Computed values

Calculations on hexagonal TiMoN2 (P-6, #174) with DFT-PBEsol yield an average DOS within approximately ±0.4 eV of the Fermi level of 0.291 states/eV per atom.
With PET-OMAD-S (machine-learned potential), we obtain for a tetragonal diplatinum silicide(100) slab (film 3.9 angstroms in thickness) (remark: doubtful) a specific surface energy of 1.71 J/m^2.
With DFT (LDA), we obtain for delta-niobium dihydride an average DOS within approximately ±0.4 eV of the Fermi level of 0.363 states/eV per atom.
Calculations on Vac_Si^0 in cubic VNiSi (F-43m, #216) (supercell size: 24 atoms, reference: pure elements) with MACE-MPA-0 (machine-learned potential) yield a defect formation enthalpy ΔHf of 3.48 eV.
With DFT-r2SCAN, we obtain for a rhombohedral Al2PAs(11-20) slab (R-3m, #166) (film 12.7 angstroms in thickness) a vacuum work function of 4.79 eV.
With PBE0@PBE, we obtain for a monoclinic SiCO4(010) slab (Cc, #9) (film 11.7 angstroms in thickness) an ionization potential (IP) of 10.15 eV.
With LDA (VWN), we obtain for orthorhombic CoAgGe2 (Pmc21, #26) a calculated band gap of 0.00 eV.
Calculations on the (110) surface of HfPtBi (I4mm) (9.7 Å film) with DFT-r2SCAN (remark: doubtful: it includes the strain energy of another functional's geometry) yield a specific surface energy of 1.03 J/m^2.
With DFT-PBE, we obtain for tetragonal Mg2CdHg2S5 (I-4m2, #119) (remark: doubtful: it includes the strain energy of another functional's geometry) a ΔHf of -0.71 eV atom⁻¹.
With r²SCAN+D3(BJ)-ATM, we obtain for trigonal SnGe3 (P-3m1, #164) (remark: doubtful: it includes the strain energy of another functional's geometry) a ΔHf of 0.06 eV atom⁻¹.
Calculations on cubic TiNb3C4 (Pm-3m, #221) with DFT-PBEsol yield a crystal density of 7.222 g cm⁻³, a mean NN distance of 2.208 Å, a lattice parameter a of 4.416 Å, a mean nearest-neighbour (NN) distance of titanium for a coordination number of 6 of 2.208 Å and a mean nearest-neighbour (NN) distance of niobium for a coordination number of 6 of 2.208 Å.
Calculations on an orthorhombic Cu2NiSn(100) slab (Ama2, #40) (film 6.5 angstroms in thickness) with DFT-PBE yield a mean NN distance of 2.605 Å, a film thickness t from the outermost nuclear positions of 4.792 Å and a minimum interatomic distance of 2.544 Å.
With SevenNet-l3i5 (machine-learned potential), we obtain for B substituting for Si (site 2 of 2) in alpha-Si3N4 (P31c) (1 in 12) a ΔE_sub of 2.53 eV.
With DFT-PBE, we obtain for H_i^0 in trigonal HfZrCrN3 (P3m1, #156) (24-site supercell) an average DOS within approximately ±0.4 eV of the Fermi level of 0.307 states/eV per atom, a spin polarization near EF of -13.76 %, a net spin magnetization integrated over the cell of 7.819 Bohr magnetons and a highest spin magnetic moment among all atomic sites of 2.101 Bohr magnetons.
Calculations on a (100) film of MgF2 (about 9 Å thick, with Cl for the outermost F) with HSE06@PBE yield a calculated band gap of 4.68 eV.
Calculations on a trigonal CdHgSTe(11-20) slab (P3m1, #156) (film 8.7 angstroms in thickness) with PW91 (remark: doubtful: it includes the strain energy of another functional's geometry) yield a specific surface energy of 0.08 J/m^2.